Simulation summary

Formula & Space group & Theory & Atomic volume [Å³ per atom] \\
\hline
Rh₂Zr₆Hf & C2/m & DFT-r2SCAN & 20.3 \\